DFT results

Calculations on ThUCP (No. 129) with r2SCAN meta-GGA yield a density of 10.23 g cm⁻³, a ΔE vs. competing phases of 150 meV per atom, a cohesive energy of 6.45 eV per atom and a N(E_F) of 0.75 per eV per atom.
Calculations on Ba₂CaBiO₆ (No. 225) with r2SCAN meta-GGA yield a heat of formation of -2.24 eV per atom.
Calculations on KSeF₅ (No. 107) with PBE0 yield a heat of formation of -2.12 eV per atom.
Calculations on CoWCl5 (R3m) with r²SCAN+U yield a magnetic moment per atom of 0.00 Bohr magnetons per atom.